HSE06 + spin-orbit coupling run on BaCuScTeSe2 (Cmcm), holes finished: Seebeck coefficient α for a doping density of 1e+18/cm³ at 600 K = 502 uV/K, Seebeck coefficient α for a doping density of 1e+19/cm³ at 600 K = 307 uV/K, Seebeck coefficient α for a doping density of 1e+20/cm³ at 600 K = 138 uV/K, Seebeck coefficient α for a doping density of 1e+21/cm³ at 600 K = 46 uV/K
r2SCAN + spin-orbit coupling run on cubic Ag3TaTe4 (P-43m), p-type carriers finished: Seebeck coefficient α for a doping density of 1e+18/cm³ at 600 K = 585 uV/K, Seebeck coefficient α for a doping density of 1e+19/cm³ at 600 K = 388 uV/K, Seebeck coefficient α for a doping density of 1e+20/cm³ at 600 K = 206 uV/K, Seebeck coefficient α for a doping density of 1e+21/cm³ at 600 K = 77 uV/K
r2SCAN + spin-orbit coupling run on rhombohedral BiLa3O6 (R-3), p-type carriers finished: Seebeck coefficient α for a doping density of 1e+18/cm³ at 600 K = 728 uV/K, Seebeck coefficient α for a doping density of 1e+19/cm³ at 600 K = 530 uV/K, Seebeck coefficient α for a doping density of 1e+20/cm³ at 600 K = 330 uV/K, Seebeck coefficient α for a doping density of 1e+21/cm³ at 600 K = 123 uV/K
HSE06 + spin-orbit coupling run on trigonal CdSe2Zn (P3m1), p-type carriers finished: Seebeck coefficient α for a doping density of 1e+18/cm³ at 600 K = 562 uV/K, Seebeck coefficient α for a doping density of 1e+19/cm³ at 600 K = 368 uV/K, Seebeck coefficient α for a doping density of 1e+20/cm³ at 600 K = 200 uV/K, Seebeck coefficient α for a doping density of 1e+21/cm³ at 600 K = 80 uV/K
HSE06 + spin-orbit coupling run on cubic F6Rb2Ti (Fm-3m), conduction-band electrons (remark: The electrons are so heavy that they may hop rather than move in bands, which the calculation assumes) finished: Seebeck coefficient α for a doping density of 1e+18/cm³ at 600 K = -894 uV/K, Seebeck coefficient α for a doping density of 1e+19/cm³ at 600 K = -696 uV/K, Seebeck coefficient α for a doping density of 1e+20/cm³ at 600 K = -497 uV/K, Seebeck coefficient α for a doping density of 1e+21/cm³ at 600 K = -297 uV/K
r2SCAN + spin-orbit coupling run on tetragonal O4SnZr (I41/a), conduction-band electrons finished: Seebeck coefficient α for a doping density of 1e+18/cm³ at 600 K = -501 uV/K, Seebeck coefficient α for a doping density of 1e+19/cm³ at 600 K = -306 uV/K, Seebeck coefficient α for a doping density of 1e+20/cm³ at 600 K = -133 uV/K, Seebeck coefficient α for a doping density of 1e+21/cm³ at 600 K = -76 uV/K
HSE06 + spin-orbit coupling run on triclinic B4O12Sc3Y (P-1), p-type carriers finished: Seebeck coefficient α for a doping density of 1e+18/cm³ at 600 K = 817 uV/K, Seebeck coefficient α for a doping density of 1e+19/cm³ at 600 K = 619 uV/K, Seebeck coefficient α for a doping density of 1e+20/cm³ at 600 K = 421 uV/K, Seebeck coefficient α for a doping density of 1e+21/cm³ at 600 K = 226 uV/K
r2SCAN + spin-orbit coupling run on BiCuO3 (Pnma), electrons (remark: The undoped crystal's own electrons and holes change the coefficient by 10 μV/K or more up to 10¹⁸ per cm³ at 600 K and up to 10¹⁹ at 900 K, and the second set's often at heavier doping and lower temperature too. Those values hang on the gap, and on giving electrons and holes the same relaxation time. r2SCAN usually makes a gap too narrow. HSE06 gives these bands a gap of 1.58 eV) finished: Seebeck coefficient α for a doping density of 1e+18/cm³ at 600 K = -627 uV/K, Seebeck coefficient α for a doping density of 1e+19/cm³ at 600 K = -572 uV/K, Seebeck coefficient α for a doping density of 1e+20/cm³ at 600 K = -376 uV/K, Seebeck coefficient α for a doping density of 1e+21/cm³ at 600 K = -182 uV/K
r2SCAN + spin-orbit coupling run on rhombohedral DyKS2 (R-3m), conduction-band electrons finished: Seebeck coefficient α for a doping density of 1e+18/cm³ at 600 K = -626 uV/K, Seebeck coefficient α for a doping density of 1e+19/cm³ at 600 K = -429 uV/K, Seebeck coefficient α for a doping density of 1e+20/cm³ at 600 K = -236 uV/K, Seebeck coefficient α for a doping density of 1e+21/cm³ at 600 K = -84 uV/K
r2SCAN + spin-orbit coupling run on tetragonal La4N5Y (I4), p-type carriers (remark: The undoped crystal's own electrons and holes change the coefficient by 10 μV/K or more up to 10¹⁹ per cm³ at 600 K and up to 10²⁰ at 900 K, and the second set's often at heavier doping and lower temperature too. Those values, of which some even have their sign reversed, hang on the gap, and on giving electrons and holes the same relaxation time. r2SCAN usually makes a gap too narrow. HSE06 gives these bands a gap of 0.92 eV) finished: Seebeck coefficient α for a doping density of 1e+18/cm³ at 600 K = 88 uV/K, Seebeck coefficient α for a doping density of 1e+19/cm³ at 600 K = 492 uV/K, Seebeck coefficient α for a doping density of 1e+20/cm³ at 600 K = 320 uV/K, Seebeck coefficient α for a doping density of 1e+21/cm³ at 600 K = 142 uV/K
r2SCAN + spin-orbit coupling run on rhombohedral AsSbSnZn (R3m), p-type carriers (remark: The undoped crystal's own electrons and holes change the coefficient by 10 μV/K or more up to 10¹⁹ per cm³ at 300 K, up to 10²⁰ at 600 K and up to 10²⁰ at 900 K, and the second set's often at heavier doping and lower temperature too. Those values, of which some even have their sign reversed, hang on the overlap, and on giving electrons and holes the same relaxation time. r2SCAN can close a real gap. HSE06 gives these bands a gap of 0.24 eV) finished: Seebeck coefficient α for a doping density of 1e+18/cm³ at 600 K = -57 uV/K, Seebeck coefficient α for a doping density of 1e+19/cm³ at 600 K = -8 uV/K, Seebeck coefficient α for a doping density of 1e+20/cm³ at 600 K = 124 uV/K
r2SCAN+U + spin-orbit coupling run on Zn2Ni3O8 (C2/m), electrons (remark: The undoped crystal's own electrons and holes change the coefficient by 10 μV/K or more up to 10¹⁹ per cm³ at 900 K, and the second set's often at heavier doping and lower temperature too. Those values hang on the gap, and on giving electrons and holes the same relaxation time. HSE06 gives these bands a gap of 2.32 eV) finished: Seebeck coefficient α for a doping density of 1e+18/cm³ at 600 K = -782 uV/K, Seebeck coefficient α for a doping density of 1e+19/cm³ at 600 K = -584 uV/K, Seebeck coefficient α for a doping density of 1e+20/cm³ at 600 K = -388 uV/K, Seebeck coefficient α for a doping density of 1e+21/cm³ at 600 K = -201 uV/K
r2SCAN + spin-orbit coupling run on SrCa5O6 (C2/m), electrons finished: Seebeck coefficient α for a doping density of 1e+18/cm³ at 600 K = -619 uV/K, Seebeck coefficient α for a doping density of 1e+19/cm³ at 600 K = -422 uV/K, Seebeck coefficient α for a doping density of 1e+20/cm³ at 600 K = -230 uV/K, Seebeck coefficient α for a doping density of 1e+21/cm³ at 600 K = -76 uV/K
HSE06 + spin-orbit coupling run on monoclinic AgAuTe (C2/m), p-type carriers finished: Seebeck coefficient α for a doping density of 1e+18/cm³ at 600 K = 11 uV/K, Seebeck coefficient α for a doping density of 1e+19/cm³ at 600 K = 11 uV/K, Seebeck coefficient α for a doping density of 1e+20/cm³ at 600 K = 13 uV/K, Seebeck coefficient α for a doping density of 1e+21/cm³ at 600 K = 27 uV/K
HSE06 + spin-orbit coupling run on rhombohedral P2S6Sn (R3), p-type carriers finished: Seebeck coefficient α for a doping density of 1e+18/cm³ at 600 K = 741 uV/K, Seebeck coefficient α for a doping density of 1e+19/cm³ at 600 K = 543 uV/K, Seebeck coefficient α for a doping density of 1e+20/cm³ at 600 K = 346 uV/K, Seebeck coefficient α for a doping density of 1e+21/cm³ at 600 K = 166 uV/K
r2SCAN + spin-orbit coupling run on monoclinic Bi5LaO9 (Cm), conduction-band electrons finished: Seebeck coefficient α for a doping density of 1e+18/cm³ at 600 K = -639 uV/K, Seebeck coefficient α for a doping density of 1e+19/cm³ at 600 K = -441 uV/K, Seebeck coefficient α for a doping density of 1e+20/cm³ at 600 K = -245 uV/K, Seebeck coefficient α for a doping density of 1e+21/cm³ at 600 K = -78 uV/K
r2SCAN + spin-orbit coupling run on orthorhombic AlInO4Zn (Cmcm), conduction-band electrons finished: Seebeck coefficient α for a doping density of 1e+18/cm³ at 600 K = -422 uV/K, Seebeck coefficient α for a doping density of 1e+19/cm³ at 600 K = -230 uV/K, Seebeck coefficient α for a doping density of 1e+20/cm³ at 600 K = -80 uV/K
r2SCAN + spin-orbit coupling run on rhombohedral Ca2O16Ti7 (R-3), p-type carriers finished: Seebeck coefficient α for a doping density of 1e+18/cm³ at 600 K = 766 uV/K, Seebeck coefficient α for a doping density of 1e+19/cm³ at 600 K = 567 uV/K, Seebeck coefficient α for a doping density of 1e+20/cm³ at 600 K = 370 uV/K, Seebeck coefficient α for a doping density of 1e+21/cm³ at 600 K = 186 uV/K
r2SCAN + spin-orbit coupling run on Ca4Al6O12Te (I-43m), holes (remark: The holes are so heavy that they may hop rather than move in bands, which the calculation assumes) finished: Seebeck coefficient α for a doping density of 1e+18/cm³ at 600 K = 787 uV/K, Seebeck coefficient α for a doping density of 1e+19/cm³ at 600 K = 589 uV/K, Seebeck coefficient α for a doping density of 1e+20/cm³ at 600 K = 390 uV/K, Seebeck coefficient α for a doping density of 1e+21/cm³ at 600 K = 184 uV/K
r2SCAN + spin-orbit coupling run on triclinic In5Sb3SnTe (P1), p-type carriers (remark: The undoped crystal's own electrons and holes change the coefficient by 10 μV/K or more up to 10¹⁹ per cm³ at 300 K, up to 10¹⁹ at 600 K and up to 10²⁰ at 900 K, and the second set's often at heavier doping and lower temperature too. Those values, of which some even have their sign reversed, hang on the gap, and on giving electrons and holes the same relaxation time. r2SCAN usually makes a gap too narrow. HSE06 gives these bands a gap of 0.12 eV) finished: Seebeck coefficient α for a doping density of 1e+18/cm³ at 600 K = -44 uV/K, Seebeck coefficient α for a doping density of 1e+19/cm³ at 600 K = 140 uV/K, Seebeck coefficient α for a doping density of 1e+20/cm³ at 600 K = 149 uV/K, Seebeck coefficient α for a doping density of 1e+21/cm³ at 600 K = 53 uV/K
HSE06 + spin-orbit coupling run on tetragonal CdGe2Y2 (P4/mbm), p-type carriers finished: Seebeck coefficient α for a doping density of 1e+18/cm³ at 600 K = 1 uV/K, Seebeck coefficient α for a doping density of 1e+19/cm³ at 600 K = 1 uV/K, Seebeck coefficient α for a doping density of 1e+20/cm³ at 600 K = 1 uV/K, Seebeck coefficient α for a doping density of 1e+21/cm³ at 600 K = 2 uV/K
HSE06 + spin-orbit coupling run on monoclinic BaMo2O9Te (P21), conduction-band electrons (remark: The electrons are so heavy that they may hop rather than move in bands, which the calculation assumes) finished: Seebeck coefficient α for a doping density of 1e+18/cm³ at 600 K = -813 uV/K, Seebeck coefficient α for a doping density of 1e+19/cm³ at 600 K = -614 uV/K, Seebeck coefficient α for a doping density of 1e+20/cm³ at 600 K = -416 uV/K, Seebeck coefficient α for a doping density of 1e+21/cm³ at 600 K = -213 uV/K
HSE06 + spin-orbit coupling run on CaAgBi (P63/mmc), holes finished: Seebeck coefficient α for a doping density of 1e+18/cm³ at 600 K = -55 uV/K, Seebeck coefficient α for a doping density of 1e+19/cm³ at 600 K = -53 uV/K, Seebeck coefficient α for a doping density of 1e+20/cm³ at 600 K = -35 uV/K, Seebeck coefficient α for a doping density of 1e+21/cm³ at 600 K = 28 uV/K
r2SCAN + spin-orbit coupling run on triclinic Rb2UO2Cl4·2H2O (P-1), p-type carriers (remark: The holes are so heavy that they may hop rather than move in bands, which the calculation assumes) finished: Seebeck coefficient α for a doping density of 1e+18/cm³ at 600 K = 734 uV/K, Seebeck coefficient α for a doping density of 1e+19/cm³ at 600 K = 536 uV/K, Seebeck coefficient α for a doping density of 1e+20/cm³ at 600 K = 337 uV/K, Seebeck coefficient α for a doping density of 1e+21/cm³ at 600 K = 133 uV/K